First-principles data

According to PBEsol+U, La5V2O12 in C2 (remark: signs depend on the cell's orientation) has a piezoelectric strain tensor component d<sub>34</sub> of 16.9 pC/N and a piezoelectric strain tensor component d<sub>36</sub> of -4.7 pC/N. According to r2SCAN meta-GGA, ordered Sr<sub>1.25</sub>Ca<sub>0.75</sub>Si in Pm, #6 (remark: signs depend on the cell's orientation) has a piezoelectric strain tensor component d<sub>31</sub> of -0.2 pC/N, a piezoelectric strain tensor component d<sub>32</sub> of -2.9 pC/N, a piezoelectric strain tensor component d<sub>33</sub> of 3.3 pC/N and a piezoelectric strain tensor component d<sub>35</sub> of 5.5 pC/N. According to r2SCAN+rVV10 and r2SCAN, ordered Ba<sub>0.5</sub>Sr<sub>0.5</sub>As in P-62m, #189 (remark: signs depend on the cell's orientation) has a piezoelectric strain tensor component d<sub>11</sub> of -0.7 pC/N. According to r2SCAN meta-GGA, TaSb<sub>3</sub>O<sub>8</sub> in Pc, #7 (remark: signs depend on the cell's orientation) has a piezoelectric strain tensor component d<sub>31</sub> of 12.7 pC/N, a piezoelectric strain tensor component d<sub>32</sub> of 0.5 pC/N, a piezoelectric strain tensor component d<sub>33</sub> of -1.0 pC/N and a piezoelectric strain tensor component d<sub>35</sub> of 0.5 pC/N. According to r2SCAN+U+rVV10 and HSE06, VMoO<sub>5</sub> in Cm, #8 (remark: signs depend on the cell's orientation) has a piezoelectric strain tensor component d<sub>11</sub> of 2.7 pC/N, a piezoelectric strain tensor component d<sub>12</sub> of 3.6 pC/N, a piezoelectric strain tensor component d<sub>13</sub> of -10.6 pC/N, a piezoelectric strain tensor component d<sub>15</sub> of 2.0 pC/N, a piezoelectric strain tensor component d<sub>24</sub> of 2.8 pC/N and a piezoelectric strain tensor component d<sub>26</sub> of -2.5 pC/N. At the r2SCAN+rVV10 and r2SCAN level, In2AlAs3 in I-4m2 (remark: signs depend on the cell's orientation) shows a piezoelectric strain tensor component d<sub>15</sub> of -1.2 pC/N and a piezoelectric strain tensor component d<sub>31</sub> of -0.4 pC/N. According to r2SCAN+U and HSE06, MnAl2TiO6 in R3 (remark: signs depend on the cell's orientation) has a piezoelectric strain tensor component d<sub>11</sub> of -3.4 pC/N, a piezoelectric strain tensor component d<sub>14</sub> of 4.9 pC/N, a piezoelectric strain tensor component d<sub>15</sub> of -1.8 pC/N, a piezoelectric strain tensor component d<sub>22</sub> of -0.7 pC/N, a piezoelectric strain tensor component d<sub>31</sub> of -0.2 pC/N and a piezoelectric strain tensor component d<sub>33</sub> of 3.5 pC/N. According to r2SCAN meta-GGA, B<sub>4</sub>C in Cm, #8 (remark: signs depend on the cell's orientation) has a piezoelectric strain tensor component d<sub>31</sub> of -0.1 pC/N, a piezoelectric strain tensor component d<sub>32</sub> of 0.3 pC/N, a piezoelectric strain tensor component d<sub>33</sub> of 0.1 pC/N and a piezoelectric strain tensor component d<sub>35</sub> of -0.6 pC/N. According to r2SCAN meta-GGA, La5Y3O12 in I212121 (remark: signs depend on the cell's orientation) has a piezoelectric strain tensor component d<sub>14</sub> of -0.4 pC/N, a piezoelectric strain tensor component d<sub>25</sub> of -0.3 pC/N and a piezoelectric strain tensor component d<sub>36</sub> of -1.1 pC/N. According to r2SCAN meta-GGA, Bi<sub>3</sub>TiSbO<sub>9</sub> in P2<sub>1</sub>, #4 (remark: signs depend on the cell's orientation) has a piezoelectric strain tensor component d<sub>14</sub> of -9.8 pC/N, a piezoelectric strain tensor component d<sub>16</sub> of 22.7 pC/N, a piezoelectric strain tensor component d<sub>21</sub> of 12.3 pC/N, a piezoelectric strain tensor component d<sub>22</sub> of 24.1 pC/N, a piezoelectric strain tensor component d<sub>23</sub> of 5.4 pC/N and a piezoelectric strain tensor component d<sub>25</sub> of -8.2 pC/N. At the r2SCAN meta-GGA level, Ge5Si11 in P1 (remark: signs depend on the cell's orientation) shows a piezoelectric strain tensor component d<sub>21</sub> of 0.0 pC/N, a piezoelectric strain tensor component d<sub>22</sub> of 0.0 pC/N, a piezoelectric strain tensor component d<sub>23</sub> of 0.0 pC/N, a piezoelectric strain tensor component d<sub>24</sub> of 0.0 pC/N, a piezoelectric strain tensor component d<sub>25</sub> of 0.0 pC/N and a piezoelectric strain tensor component d<sub>26</sub> of 0.0 pC/N. According to r2SCAN+U and HSE06, ZnCoCr<sub>4</sub>O<sub>8</sub> in F-43m, #216 (remark: signs depend on the cell's orientation) has a piezoelectric strain tensor component d<sub>14</sub> of -0.2 pC/N. At the r2SCAN+rVV10 and r2SCAN level, CdS in R3m, #160 (remark: signs depend on the cell's orientation) shows a piezoelectric strain tensor component d<sub>15</sub> of -15.5 pC/N, a piezoelectric strain tensor component d<sub>22</sub> of 1.1 pC/N, a piezoelectric strain tensor component d<sub>31</sub> of -5.4 pC/N and a piezoelectric strain tensor component d<sub>33</sub> of 10.4 pC/N.